DFT results

reaction SiF* → F* + Si* on Si-terminated tetragonal WSi2(112) precovered with 4.8 Cl per nm², 1.24 nm² cell | harmonic transition-state theory on optB88-vdW//rev-vdW-DF2 (remark: the same calculation in rev-vdW-DF2 missed its lab check on clean surfaces' barriers; the surface itself rearranges; the layer rearranges into a higher form than its reference, and a lower one may exist) | log₁₀(k_−1/s⁻¹), reverse step, per site with θ = 1 for each reacting adsorbate, T = 300 °C 0.9
surface step AlI₃* + NiCl₂* → AlClI₃* + NiCl* on the aluminum-terminated (100) face of NiAl | harmonic transition-state theory on RPBE//rev-vdW-DF2 (remark: an adsorbate has partly split; close to its periodic image, so may depend on the cell's size; further bonds break past the saddle) | log₁₀(k_−1/s⁻¹), reverse step, per site with θ = 1 for each reacting adsorbate, T = 300 °C 4.2
reaction Cu(dmap)2* → Cu(CH3N(CH2)CH2CH(CH3)O)(dmap)* + H* on Al/Cu-terminated θ-CuAl2(101), dmap: 1-dimethylamino-2-propoxide | harmonic transition-state theory on RPBE//rev-vdW-DF2 (remark: the surface itself rearranges; it probably has a faster way to split) | log₁₀(k_−1/s⁻¹), reverse step, per site with θ = 1 for each reacting adsorbate, T = 300 °C -1.7
Si₃H₈* → SiH₃SiH₂SiH₂* + H* on Co/Si-terminated CoSi(100) with 1.9 (EtCp) per nm² already adsorbed, 1.56 nm² cell | harmonic transition-state theory on RPBE//rev-vdW-DF2 (remark: the barrier may be too low, as DFT didn't follow the whole path) | log₁₀(k_−1/s⁻¹), reverse step, per site with θ = 1 for each reacting adsorbate, T = 300 °C 8.1 | log10 of the unblocked reaction probability per gas-surface encounter at 300 °C (no blocking by the layer) 0.0
reaction MoCp2* → Mo(Cp)* + (Cp)* on Si-terminated hexagonal MoSi2(10-11) | harmonic transition-state theory on r2SCAN+rVV10//rev-vdW-DF2 (remark: the same calculation in rev-vdW-DF2 missed its lab check on barriers) | log₁₀(k_−1/s⁻¹), reverse step, per site with θ = 1 for each reacting adsorbate, T = 300 °C 1.5
the reaction TaCp(CO)3* → TaCp(CO)2* + CO* on N-terminated ε-TaN(10-11) | harmonic transition-state theory on optB88-vdW//rev-vdW-DF2 (remark: the same calculation in rev-vdW-DF2 missed its lab check on barriers; a pose with a barely broken bond is lower; the saddle has no imaginary mode on a rigid slab; an earlier saddle may be higher) | log₁₀(k_−1/s⁻¹), reverse step, per site with θ = 1 for each reacting adsorbate, T = 300 °C 7.8
reaction Pt(MeCp)(CH3)3* + O* → Pt(MeCp)(CH2)(CH3)2* + OH* on Pt(111) | harmonic transition-state theory on rev-vdW-DF2 (remark: this method missed its lab check on barriers; an adsorbate's ring lies on the surface, and has nearly left its metal) | log₁₀(k_−1/s⁻¹), reverse step, per site with θ = 1 for each reacting adsorbate, T = 300 °C -10.0
reaction Rh(MeCp)* + O* → Rh(cyclo[C(CH2)CHCHCHCH])* + OH* on Rh(100) | harmonic transition-state theory on optB88-vdW//rev-vdW-DF2 (remark: the same calculation in rev-vdW-DF2 missed its lab check on barriers; an adsorbate's ring lies on the surface, and has nearly left its metal; the barrier may be far too high, as the path may not begin at the reactant's lowest pose) | log₁₀(k_−1/s⁻¹), reverse step, per site with θ = 1 for each reacting adsorbate, T = 300 °C 0.3
BHF₂* → BF₂* + H* on Ir(100) | harmonic transition-state theory on r2SCAN+rVV10//rev-vdW-DF2 (remark: the same calculation in rev-vdW-DF2 missed its lab check on barriers; no saddle, as the path falls straight to the products; a reactant or product has no intact minimum) | log₁₀(k_−1/s⁻¹), reverse step, per site with θ = 1 for each reacting adsorbate, T = 300 °C -2.6
the reaction SiHCl3* → SiHCl2* + Cl* on Ni-terminated δ-Ni2Si(100) (axes b < a < c) precovered with 5.7 CO per nm², 1.05 nm² cell | harmonic transition-state theory on optB88-vdW//rev-vdW-DF2 (remark: the same calculation in rev-vdW-DF2 missed its lab check on clean surfaces' barriers; the layer rearranges into a higher form than its reference, and a lower one may exist; the saddle has no imaginary mode on a rigid slab; the barrier may be too low, as DFT didn't follow the whole path) | log₁₀(k_−1/s⁻¹), reverse step, per site with θ = 1 for each reacting adsorbate, T = 300 °C 2.4
the reaction SiH3Br* → SiH2Br* + H* on Sc/Si-terminated ScSi(010) (axes c < a < b) | harmonic transition-state theory on optB88-vdW//rev-vdW-DF2 (remark: the same calculation in rev-vdW-DF2 missed its lab check on barriers; a bond is so stretched that an adsorbate may be little more than its pieces; it probably has a faster way to split; no saddle was found on the path) | log₁₀(k_−1/s⁻¹), reverse step, per site with θ = 1 for each reacting adsorbate, T = 300 °C 6.7
O₂* → 2 O* on PF₃-precovered Ru(0001) (2.9 PF₃/nm²), 1.02 nm² cell | harmonic transition-state theory on rev-vdW-DF2 (remark: this method missed its lab check on clean surfaces' barriers; the saddle is mainly another motion than the bond's breaking) | log₁₀(k_−1/s⁻¹), reverse step, per site with θ = 1 for each reacting adsorbate, T = 300 °C -21.5
elementary step SiH₃CH₃* → CH₃* + SiH₃* on the Si-terminated C54-TiSi₂(111) slab bearing 1.7 C₆H₆ species per nm², 1.82 nm² cell | harmonic transition-state theory on rev-vdW-DF2 (remark: this method missed its lab check on clean surfaces' barriers) | log₁₀(k_−1/s⁻¹), reverse step, per site with θ = 1 for each reacting adsorbate, T = 300 °C 6.1 | log10 of the unblocked reaction probability per gas-surface encounter at 300 °C (no blocking by the layer) -7.0
SiCl₄* → SiCl₃* + Cl* on Mo(111) | harmonic transition-state theory on RPBE//rev-vdW-DF2 (remark: it probably has a faster way to split; no saddle, as the path falls straight to the products; a reactant or product has no intact minimum; further bonds break past the saddle) | log₁₀(k_−1/s⁻¹), reverse step, per site with θ = 1 for each reacting adsorbate, T = 300 °C -9.6
the reaction cyclo[C(CHCH2)CHCHCHCH]* → cyclo[C(CCH2)CHCHCHCH]* + H* on Ru/Si-terminated CsCl-type RuSi(110) precovered with 14.4 Si per nm², 0.97 nm² cell | harmonic transition-state theory on rev-vdW-DF2 (remark: this method missed its lab check on clean surfaces' barriers; the surface itself rearranges; the barrier may be too high, as the path starts above the reactants' lowest state; the layer rearranges into a higher form than its reference, and a lower one may exist) | log₁₀(k_−1/s⁻¹), reverse step, per site with θ = 1 for each reacting adsorbate, T = 300 °C 2.2
reaction TiCpCl3* + SiCl3* → TiCpCl2* + SiCl4* on Si/Ti-terminated Ti5Si3(0001) | harmonic transition-state theory on optB88-vdW//rev-vdW-DF2 (remark: the same calculation in rev-vdW-DF2 missed its lab check on barriers; the program warned about an electronic state; an adsorbate's ring lies on the surface, and has nearly left its metal; close to its periodic image, so may depend on the cell's size; only an estimate, as no saddle converged) | log₁₀(k_−1/s⁻¹), reverse step, per site with θ = 1 for each reacting adsorbate, T = 300 °C -2.9
Cl elimination from adsorbed SiHCl₃ to adsorbed SiHCl₂ on Si-terminated NiSi₂(111) already carrying 8.7 Cl/nm², 1.15 nm² cell | harmonic transition-state theory on optB88-vdW//rev-vdW-DF2 (remark: the same calculation in rev-vdW-DF2 missed its lab check on clean surfaces' barriers; the surface itself rearranges; the layer rearranges into a higher form than its reference, and a lower one may exist; an adsorbed state may be short-lived; the barrier may be too high, as the path starts above the reactants' lowest state) | log₁₀(k_−1/s⁻¹), reverse step, per site with θ = 1 for each reacting adsorbate, T = 300 °C 3.9
cyclo[CH(CH₃)CH₂CH₂CH₂CH₂]* → cyclo[C(CH₃)CH₂CH₂CH₂CH₂]* + H* over Si-terminated HfSi(210) in the b < c < a axis setting | harmonic transition-state theory on RPBE//rev-vdW-DF2 | log₁₀(k_−1/s⁻¹), reverse step, per site with θ = 1 for each reacting adsorbate, T = 300 °C 9.7 | base-10 logarithm of the reactive sticking coefficient at 300 °C -18.1
surface reaction Si₃H₈_ad → SiH₃SiH₂SiH₂_ad + H_ad on Si-terminated Mo₃Si(110) in the presence of 5.9 coadsorbed I per nm², 1.35 nm² cell | harmonic transition-state theory on r2SCAN+rVV10//rev-vdW-DF2 (remark: the same calculation in rev-vdW-DF2 missed its lab check on clean surfaces' barriers; the barrier may be far too high, as the top wasn't joined to the reactant; getting through the layer probably has a higher barrier; no saddle, as the path falls straight to the products) | log₁₀(k_−1/s⁻¹), reverse step, per site with θ = 1 for each reacting adsorbate, T = 300 °C 10.1 | log10 of the unblocked reaction probability per gas-surface encounter at 300 °C (no blocking by the layer) -9.4
the reaction CH2C* → CHC* + H* on Al-terminated Al3Ti(110) precovered with 10.7 C per nm², 1.4 nm² cell | harmonic transition-state theory on rev-vdW-DF2 (remark: this method missed its lab check on clean surfaces' barriers; the surface itself rearranges; the layer rearranges into a higher form than its reference, and a lower one may exist; the layer rearranges into a lower form than its reference; the layer has a lower arrangement that the search missed; counts from the reactant's rearranged layer; may include a further rebuilding of the surface) | log₁₀(k_−1/s⁻¹), reverse step, per site with θ = 1 for each reacting adsorbate, T = 300 °C 5.6
Langmuir–Hinshelwood step acac(a) + H₂O(a) → Hacac(a) + OH(a) over Cu(111), Hacac: acetylacetone (enol), acac: acetylacetonate | harmonic transition-state theory on rev-vdW-DF2 (remark: this method missed its lab check on barriers) | log₁₀(k_−1/s⁻¹), reverse step, per site with θ = 1 for each reacting adsorbate, T = 300 °C 11.6
reaction Ni(CH2CHCH2)(Cp)* → Ni(cyclo[CCHCHCHCH])(CH2CHCH2)* + H* on Ni/Si-terminated NiSi(010) (axes b < a < c) | harmonic transition-state theory on RPBE//rev-vdW-DF2 (remark: an adsorbate's ring lies on the surface, and has nearly left its metal; the barrier may be far too high, as the path may not begin at the reactant's lowest pose) | log₁₀(k_−1/s⁻¹), reverse step, per site with θ = 1 for each reacting adsorbate, T = 300 °C -0.1
cleavage of SiH₂I₂* into SiH₂I* + I* on a TaSi₂(101̄2) slab terminated by Si and pre-covered by 3.9 N(CH₃)₂ per nm², 1.53 nm² cell | harmonic transition-state theory on rev-vdW-DF2 (remark: this method missed its lab check on clean surfaces' barriers; the surface itself rearranges; the layer rearranges into a higher form than its reference, and a lower one may exist; an adsorbed state may be short-lived; only an estimate, as no saddle converged) | log₁₀(k_−1/s⁻¹), reverse step, per site with θ = 1 for each reacting adsorbate, T = 300 °C -0.8
surface reaction SiH₃SiH₂SiH₂_ads → SiH₃SiH₂_ads + SiH₂_ads on Mo₅Si₃(110), Si termination | harmonic transition-state theory on r2SCAN+rVV10//rev-vdW-DF2 (remark: the same calculation in rev-vdW-DF2 missed its lab check on barriers) | log₁₀(k_−1/s⁻¹), reverse step, per site with θ = 1 for each reacting adsorbate, T = 300 °C 4.7